Computed values

formula	space group	case	functional	theoretical E_gap [eV]
Ir3Pt	P4/mmm	(110) surface, 9.6 Å film	r2SCAN	0.00
La2PtAl intermetallic	R3m, No. 160	(11-20) facet, 11.3 Å film	HSE12	0.00
CoPtCu4 intermetallic	P-3m1, No. 164	(10-10) facet, 6.7 Å film	HSE06	0.00
lanthanum scandium phosphide LaScP2	-	(11-20) film, about 12 Å thick (on the ordered crystal's own axes), with Y for the outermost La	HSE06	0.00
iridium zinc germanide IrZn2Ge	-	(0001) film, about 8 Å thick (on the ordered crystal's own axes), with Hg for the outermost Zn	HSE06	0.00
HgBi2 intermetallic	P-3m1, No. 164	(10-10) facet, 7.8 Å film	HSE06	0.00
Sc3ZnAl2 intermetallic	P4/mmm, No. 123	(1 1 0) facet, 4.6 Å film	PBEsol	0.00
IrIn intermetallic	C2/m, No. 12	(1 0 0) facet, 6.5 Å film	PBEsol	0.00
Bi2Sb2Se3Te3	P2/m, No. 10	sheet, 2 layers	r2SCAN+D3(BJ)	0.45
Ti2NbZn3 intermetallic	P4/mmm, No. 123	-	PBEsol+DMFT	0.00
Y5PdCu4 intermetallic	P4/mmm, No. 123	(1 1 0) facet, 9.7 Å film	HISS	0.00
LuInO3	Pnma	(001) surface, 10.8 Å film	HSE06	3.12
barium palladium phosphide BaPdP	P6_3/mmc, No. 194	(11-20) facet, 6.2 Å film	HISS+SOC	0.00
hafnium nickel silicide HfNi2Si2	P4/nmm, No. 129	-	PBEsol	0.00
indium sulfide In3S4	Fd-3m, No. 227	-	HSE06	0.00
Nb7Ru intermetallic	I4/mmm, No. 139	-	HSE12s	0.00
ordered Ta0.6Nb0.4C	Immm, No. 71	-	HSE06	0.00
MoRhPt intermetallic	I4mm, No. 107	-	r2SCAN	0.00
nickel copper selenide Ni4CuSe8	F-43m, No. 216	-	r2SCAN+rVV10	0.00
KHfTe2	R3m	-	HSE06	0.00
Hf2TaS5Te	Cm, No. 8	sheet, 2 layers	HSEsol	0.00
TaWS3Te	Cm, No. 8	-	HSE06+D3(BJ)	0.00
YScTa2Ir4Sb4	Pm, No. 6	-	TPSS	0.78
barium sulfide BaS6	C2/c, No. 15	-	OFR2	0.95